Computed values

With HSE06, we obtain for In on Hf's site near the interface of amorphous HfO2 on amorphous InGaZn4O7 (0.6 Å into the amorphous HfO2 from interface 2, at a site bonded to 7 O) (remark: one site in one model; shallow levels aren't counted) a thermodynamically stable charge state with E_F at the valence band maximum of amorphous InGaZn4O7 of 1 e and a stable charge state at the CBM of amorphous InGaZn4O7 of -1 e. Calculations on interstitial O atom in the vicinity of the a-Al2O3/a-InGaZn4O7 interface (6.4 Å from interface 2 in a-InGaZn4O7, bonded to 3 In for q = 0 and to 3 In for q = -2) with HSE06 (remark: one site in one model; shallow levels aren't counted; includes a wider rearrangement of the stack; the defect moves or rebonds away from this site; its depth differs with its charge) yield a thermodynamically stable charge state with E_F at the valence band maximum of amorphous InGaZn4O7 of 0.00 e and a stable charge state at the CBM of amorphous InGaZn4O7 of -2 e.